Computed values

NaScP2O7 in P21/c | r²SCAN | shear modulus: 34.6 GPa | tensile modulus: 87.5 GPa | Poisson coefficient: 0.26 | density ρ: 2.84 g/cm3 | bulk modulus: 60.1 GPa | A^U: 0.64